First-principles data

CoAuIn3(11-20) surface (P3m1), 9.0 Å thick film | BEEF-vdW | work function: 4.5 eV
La4YAu5(1 1 0) surface (P4/mmm), 5.2 Å thick film | PBEsol | work function: 2.9 eV
Ni4CuSe8(0 0 1) surface (F-43m), 4.9 Å thick film | LDA | work function: 5.4 eV
Ba2SrMg(1 1 0) surface (P4/mmm), 12.2 Å thick film | MS0 | work function: 2.5 eV
Rh5CoAl4 (P4/mmm), (110) surface, 8.3 Å film | N12 | work function: 4.5 eV
MgEr2(0 0 1) surface (I4/mmm), 6.6 Å thick film | PBEsol+SOC | work function: 3.0 eV
NiSnBi, thin film exposing the (11-20) face, film thickness ~8 Å, plane indexed on the ordered lattice, In replacing the outermost Sn atoms | optPBE-vdW | work function: 4.5 eV
CaIrB(1 0 0) surface (C2/m), 10.4 Å thick film | HSE06 | work function: 4.0 eV
BaIrNiSi2(1 0 0) surface (I-4m2), 6.0 Å thick film | r2SCAN | work function: 3.2 eV
VPtGa (I4mm), (110) surface, 5.9 Å film | r2SCAN | work function: 4.5 eV
Mg5Cu(10-10) surface (P-62m), 9.2 Å thick film | TM | work function: 3.5 eV
Au2In (Cmc21), (100) surface, 6.6 Å film | vdW-DF-cx (remark: doubtful: the cells may differ in a second way, such as a distortion that only some of them made, so their differences needn't come from the stated change) | work function: 4.4 eV
Pd3NiSb8(0001) surface (R-3), 3.7 Å thick film | HSE06 | work function: 4.2 eV
Fe2Co3Ni2, thin film exposing the (100) face, film thickness ~8 Å, plane indexed on the ordered lattice, Mn replacing the outermost Fe atoms | HSEsol | work function: 3.8 eV
Mg6Pt5Ag(0 0 1) surface (P2/m), 13.7 Å thick film | HSE06 | work function: 4.2 eV
Sr2Pd2Ga(1 0 0) surface (Immm), 6.5 Å thick film | rMGGAC | work function: 2.6 eV
Ba2Pt, thin film exposing the (11-20) face, roughly 9 angstroms thick | vdW-DF3-opt2 | work function: 2.6 eV
RhSn2, thin film exposing the (101) face, ca. 11 Å thick, outermost tin exchanged for gallium | HSE06 | work function: 4.6 eV
IrRhZnSn(1 1 0) surface (F-43m), 11.0 Å thick film | HSEsol | work function: 5.0 eV
Mg4Zn3(0001) surface (P6_3/m), 4.6 Å thick film | r2SCAN (remark: doubtful) | work function: 3.9 eV
FeTi2Si2 (P4/mbm), (100) surface, 6.0 Å film | BEEF-vdW | work function: 4.3 eV
LaY4Al2, thin film exposing the (11-20) face, film thickness ~8 Å, plane indexed on the ordered lattice, Ga replacing the outermost Al atoms | LDA | work function: 3.5 eV
La2Sb(1 0 1) surface (P4/nmm), 16.4 Å thick film | HSE03 | work function: 2.5 eV
plutonium(III) oxybromide (PuOBr) (P4/nmm), (1 0 0) surface, 8.1 Å thick film | r2SCAN (remark: doubtful) | work function: 3.2 eV
Mo3RuCo2Si3(11-20) surface (P3m1), 5.9 Å thick film | HSE06 | work function: 4.4 eV
IrIn2BiO8 (Cmmm), (010) surface, 10.4 Å film | PBEsol (remark: not the ground state) | work function: 6.2 eV
In5As3Sb2(1 0 0) surface (C2/m), 9.3 Å thick film | HISS+SOC | work function: 4.7 eV
FeIr4Zn, thin film exposing the (110) face, roughly 8 angstroms thick | PBEsol (remark: not the ground state) | work function: 5.3 eV
Fe2Co3Ge(10-10) surface (P-3m1), 3.4 Å thick film | r2SCAN | work function: 4.2 eV
AgGeSeS2 (C2/m), sheet, 2 layers | LDA | work function: 5.4 eV
Y2IrSi2(1 0 0) surface (P4/mbm), 12.9 Å thick film | SCAN+rVV10 | work function: 3.4 eV
Mn2Rh6B (Fm-3m), (111) surface, 4.5 Å film | r²SCAN+rVV10 | work function: 5.0 eV